First-principles data

crystal	space group	case	theory	remark	result
amorphous phase of In-Ga-Zn-O with 2:2:1 cation stoichiometry	-	O atom (of a hydroxyl; neighbours Ga at 1.87 Å (which has 4 O), Ga at 2.05 Å (5 O); H at 0.997 Å; 1.0 Å from the defect) at interstitial H (charge +1; as a hydroxyl; nearest metals Ga at 2.2 Å, Ga at 2.5 Å, Ga at 2.7 Å, In at 2.8 Å and Ga at 3.3 Å)	HSE06 on r2SCAN geometries	such values missed their lab check; a learned potential made the glass; the sign means little, as η is near 1	C_Q(¹⁷O) 4.94 MHz; asymmetry η_Q of the quadrupole coupling tensor 0.84
polar Pca2₁ phase of ZrO2 with 6.25 cat.% Ga and compensating vacancies on 1.56% of O sites	-	film orientation (001), biaxial strain +3%, alloy model: one Zr30Ga2O63 SQS, domain state: single, tensor axes: 1 = long axis, 3 = P direction from the fluorite reference	DFT-PBEsol	not checked against measurements; the polar phase is strongly distorted	stiffness tensor element c11 164 GPa; stiffness tensor element c22 309 GPa; stiffness tensor element c33 319 GPa; stiffness tensor element c23 104 GPa; stiffness tensor element c13 61 GPa; stiffness tensor element c12 33 GPa
dried amorphous SiO2, with strained, exposed Si and 1.4 free OH per nm²	-	C atom (in C7H6O; bonded to H, O and C, and to O of the surface) of reacted benzaldehyde (inserted into a surface Si-O bond), coverage 0.69 per nm²	r2SCAN on r2SCAN+rVV10 geometries	one small patch, and a learned potential made the glass; the surface is metastable, as it has a lower form; other products may be lower	net Bader charge of the carbon atom in the ground state 1.12 e; Bader charge on C in the core-hole state, including the charge of the hole -0.04 e; Bader electron gain ΔN of the adsorbate in response to core ionization (overestimates the transferred charge) 0.57
free-standing (100) slab of monoclinic (P21/c) HfO2 with 6 cation layers	-	clean film held at +3% biaxial lattice strain	one-shot HSE06 on r2SCAN+rVV10 orbitals and geometries	this method missed its lab check; the k-mesh can miss a band edge	average bulk-referenced IP of the two surfaces 8.66 eV
isolated slab of 5 cation layers cleaved from bulk rutile SnO2 (P42/mnm) along the (100) plane	-	zero adsorbate coverage	one-shot HSE06 on r2SCAN+rVV10 orbitals and geometries	not checked against measurements; a one-shot gap may be too wide; the k-mesh can miss a band edge	E_ea relative to the bulk conduction-band edge (mean of both sides) 6.38 eV
amorphous indium zinc oxide with an atomic In:Zn ratio of 5:1	-	In atom (bonded to 5 O; 2.72 Å from the defect) at interstitial H (charge -1; as a hydroxyl; nearest metals In at 2.4 Å, In at 2.7 Å, In at 2.7 Å, In at 2.7 Å and In at 2.8 Å)	DFT (r2SCAN)	such values missed their lab check, which had only other elements; a learned potential made the glass; it may ionize in a larger cell; metals trap two of the electrons, and in HSE06 such forms are almost never as stable as charge +1	indium-115 quadrupolar coupling C_Q 167 MHz; asymmetry η_Q of the quadrupole coupling tensor 0.80
Si	Fd-3m	30° Shockley partial, Burgers vector 1/6⟨112⟩, line along ⟨110⟩, glide plane (111), core structure: glide set, with its core atoms paired along the line, dipole array with cores 18 Å apart	dielectric-dependent r2SCAN hybrid on r2SCAN geometries	the same calculation in HSE06 missed its lab check	highest occupied electronic state referenced to the bulk valence band edge (bulk E_g = 1.14 eV) 0.15 eV; E_LUMO − E_VBM(bulk) (bulk E_g = 1.14 eV) 1.10 eV
HfC	Fm-3m, #225	Cu-for-C substitution (CuC)	RPBE on r2SCAN geometries	not checked against measurements	heat of solution of copper (references: bulk Cu, diamond-phase carbon) 3.31 eV
Σ41 (910)[001] symmetric tilt grain boundary in bcc W	-	-	DFT-PBEsol	not checked against measurements; may depend on the cell's size	separation energy 6.72 J/m²
NbSi2	P6_222, #180	freestanding 0.22-nm-thick (0001)-oriented thin film, 1 ML thick	DFT (r2SCAN)	magnetic here, unlike the bulk, perhaps spuriously; another spin state competes	density of states at the Fermi level 1.16 states/(eV atom)
gas-phase reaction LuI3 → LuI2 + I	-	-	ωB97M(2)//PBE0-D3(BJ)	not checked against measurements	BDE at 298 K 359.7 kJ/mol
the aqueous cleavage of the Si-N bond of Si(OSiH3)2(NH2)-NHSiH3 (a cluster model of silicon oxynitride) by H3PO4	-	3 further explicit waters, etchant at 1 mol/L, associative path	r2SCAN-D4/SMD//B3LYP-D4	this method missed its lab check; probably overstates the barrier, as another protonated group would leave first; ωB97M-V's Si-N barriers are far below those from measured etch rates	Gibbs free energy of activation ΔG‡ at 25 °C for the greatest climb from the reactants or any previously reached minimum 20.4 kJ/mol; base-10 logarithm of the per-bond Eyring rate in s⁻¹ at 25 °C and an etchant concentration of 1 mol L⁻¹ 9.2
anatase TiO2 with 1 Ga for Ti and 1 V for Ti in 8 formula units	-	lowest arrangement found, stress-free, space group P-42m, the ideal anatase cell's axes a ≤ b	DFT-PBEsol	not checked against measurements	length of lattice vector a 3.744 angstrom; cell parameter along the b axis 3.744 angstrom; cell length c 9.628 angstrom; volume per f.u. 33.74 Å^3
Ce:HfO2, tetragonal P42/nmc, 6.25% cation-site substitution, dopants ordered into adjacent cation planes in turn perpendicular to the polar-phase b axis	-	relaxed lattice, Hf30Ce2O64 simulation cell	DFT (LDA)	not checked against measurements	ε_∞ (mean) 5.40
a single Mo adatom on Mo(110), with half a layer of O in threefold hollows (2×1)	-	-	r2SCAN+rVV10	-	shortest interatomic distance to O at the top of the lowest hopping barrier 2.02 angstrom; adatom z coordinate at the saddle point of the easiest hop, with the clean surface's topmost atom at z = 0 0.84 angstrom; Bader charge at the saddle point of the lowest-barrier hop 0.83 e; abs(m_s) of the adatom from Hirshfeld partitioning, saddle point of the lowest-barrier hop 1.71 μB
amorphous In-Ga-Zn oxide (In:Ga:Zn = 5:1:6)	-	O atom (bonded to 2 In and 2 Zn; 3.76 Å from the defect) at interstitial H (charge +1; as a hydroxyl; nearest metals Zn at 2.6 Å, In at 2.7 Å, In at 2.7 Å, In at 2.9 Å and Zn at 2.9 Å)	DFT (r2SCAN)	such values missed their lab check; a learned potential made the glass	C_Q(¹⁷O) 2.63 MHz; asymmetry η_Q of the quadrupole coupling tensor 0.81
Rh(C2H5)(PF3)2 + H → Rh(PF3)2 + C2H6 reaction with all species adsorbed on Al/Rh-terminated RhAl(110)	-	-	optB88-vdW//rev-vdW-DF2	the same calculation in rev-vdW-DF2 missed its lab check	activation barrier from reactants adsorbed at infinite separation 0.41 eV
decomposition SiHCH3* → SiCH3* + H* over Ni-terminated δ-Ni2Si(100), indexed with b < a < c	-	-	harmonic transition-state theory on rev-vdW-DF2	this method missed its lab check on barriers	log₁₀ of the forward rate constant k_f (s⁻¹) at 200 °C 10.7; log₁₀ of the forward rate constant k_f (s⁻¹) at 300 °C 11.2; log₁₀ of the forward rate constant k_f (s⁻¹) at 400 °C 11.6; base-10 logarithm of the per-site reverse rate constant in s⁻¹ at 300 °C and unit coverages 11.5
gaseous W(OH)2	-	name: dihydroxotungsten	binary-encounter-Bethe (BEB) theory on Hartree-Fock orbitals with an ωB97M-V threshold	not checked against measurements; Hartree-Fock's electronic state may differ from DFT's; a ground state's spin is unsure	total electron-impact ionization cross section at 8 eV 0.147 Å²; total electron-impact ionization cross section at 10 eV 0.669 Å²; total electron-impact ionization cross section at 12 eV 1.38 Å²; total electron-impact ionization cross section at 15 eV 2.36 Å²; total electron-impact ionization cross section at 20 eV 4.17 Å²; total electron-impact ionization cross section at 30 eV 6.58 Å²
NH2NH(ads) on Ir(111) with an initial acetylacetonate coverage of 1.9 per nm²	-	1.61 nm² cell, acac: acetylacetonate	rev-vdW-DF2	this method missed its lab check on clean surfaces	formation energy relative to NH3(g) and H2(g) 0.71 eV
amorphous InGaZnO4 of low density (5.53 g/cm³)	-	Ga atom (bonded to 4 O; 3.61 Å from the defect) at an O vacancy holding one H (charge -1; as H on metal; the missing O was bonded to 3 In and 1 Zn; nearest metals In at 1.7 Å, Zn at 2.0 Å, In at 2.5 Å, In at 2.7 Å and In at 2.8 Å)	HSE06 on r2SCAN geometries	such values missed their lab check; a learned potential made the glass; it may ionize in a larger cell; metals trap two of the electrons, and in HSE06 such forms are almost never as stable as charge +1	⁷¹Ga quadrupolar coupling constant C_Q 13.9 MHz
electron-attachment-induced fragmentation of vapor-phase IrOBr3 into IrOBr2⁻ and neutral Br	-	-	CCSD(T)//ωB97X-D3(BJ)	not checked against measurements; some of this molecule's thresholds have a large triples correction	thermochemical onset at 0 K -1.08 eV
2H-AlN	-	C-for-N substitution (CN), charge +2, spin 1/2, about Cs symmetry, nucleus: C with 1 N at 1.59 Å and 4 Al at 1.95 to 2.30 Å, part of the defect and with the most spin	hybrid DFT (HSE06)	this charge is never the stable one; the ground state is unsure	smallest-magnitude principal value of the ¹³C hyperfine tensor -8.95 MHz; principal ¹³C hyperfine coupling constant of intermediate magnitude -9.80 MHz; ¹³C hyperfine principal value A_zz (largest in magnitude) 158 MHz; core contribution to A_iso(¹³C) -63.5 MHz
fluorinated beta-Ga2O3(010), 11.6 F/nm²	-	ligand transfer F* + NbCl5 → Cl* + NbFCl4, which hands Cl to a top Ga atom (originally bonded to 3 F and 2 O), surface unit cell of 1.37 nm²	r2SCAN+rVV10	this method missed its lab check on barriers; a higher saddle may lie on the way; a lower path may exist; the surface is metastable, as it has a lower form	E_a from the adsorbed state 0.49 eV; transition-state energy relative to the separated reactants -1.51 eV; backward barrier from the adsorbed product state 0.07 eV
Sc-terminated ScSi(010) slab with Ru substituted at one Sc site 2.6 Å below the surface	-	axes c < a < b	RPBE on rescaled rev-vdW-DF2 geometries	the same calculation in rev-vdW-DF2 missed its lab check on pure metals; reference state: run without spin, though it may be magnetic	E_seg (vs. equivalent site 4.8 Å deep, negative when this site is preferred) 0.18 eV
gas-phase bond cleavage in SnH2Br⁻ yielding SnHBr + H⁻	-	-	ωB97M-V//ωB97X-D3(BJ)	not checked against measurements	reaction energy for dissociation at 0 K 3.44 eV
dissociative ionization of gaseous TaCl5(AsH3) into TaCl4(AsH3) + Cl⁺ + 2 e⁻ by electron impact	-	-	r2SCAN-D4//ωB97X-D3(BJ)	not checked against measurements	thermochemical onset at 0 K 16.84 eV
H3PO4-promoted Si–O bond cleavage by water in the hafnium silicate cluster Si(OH)3-OHf(OH)3 in aqueous solution	-	3 added explicit waters, c(etchant) = 1 mol/L, along the associative path	ωB97M-V/C-PCM//B3LYP-D4	this method missed its lab check; the metal has fewer neighbors than in many solids, so may react far more easily than its film; the metal may hold too few waters; forms with a further bridge, which can be much lower, were left out	Gibbs free energy of activation ΔG‡ at 25 °C for the greatest climb from the reactants or any previously reached minimum 91.3 kJ/mol; base-10 logarithm of the per-bond Eyring rate in s⁻¹ at 25 °C and an etchant concentration of 1 mol L⁻¹ -3.2
LaB2C2	P4/mbm, #127	after r2SCAN structural relaxation	r2SCAN+SOC	-	product of bulk resistivity and electron mean free path for current along a, with constant mean free path 14.6 ×10⁻¹⁶ Ω m²; c-axis ρ₀λ figure of merit in the constant-mean-free-path approximation 27.3 ×10⁻¹⁶ Ω m²; ρ·λ (constant-MFP model, with ρ taken as 3/Tr σ) 17.3 ×10⁻¹⁶ Ω m²
bond cleavage in AlH(CH3)2* yielding AlH(CH3)* and CH3* on the Al-terminated θ-CuAl2(001) facet with a pre-existing Cu adlayer of 21.9 atoms per nm²	-	1.46 nm² surface supercell	harmonic transition-state theory on optB88-vdW//rev-vdW-DF2	the same calculation in rev-vdW-DF2 missed its lab check on clean surfaces' barriers; the surface itself rearranges; a bond is so stretched that an adsorbate may be little more than its pieces; the layer rearranges into a lower form than its reference; an adsorbed state may be short-lived; the layer has a lower arrangement that the search missed; counts from the reactant's rearranged layer; the top may be too high, as its layer is in a higher form than the reactant's; the layer is metastable	base-10 logarithm of the per-site reverse rate constant in s⁻¹ at 300 °C and unit coverages 13.1
CCHCHCHCCC adsorbed on the Al/Co-terminated CoAl(110) surface	-	-	rev-vdW-DF2	-	shortest C–Co bond length between adsorbate and surface 1.83 angstrom; shortest C–Al bond length between adsorbate and surface 2.05 angstrom; longest intra-adsorbate C-C bond length 1.45 angstrom
the gas-phase abstraction SiBr4 + CH3 → SiBr3 + CH3Br	-	-	r2SCAN-D4//ωB97X-D3(BJ)	-	heat of reaction ΔH at 298 K 76.3 kJ/mol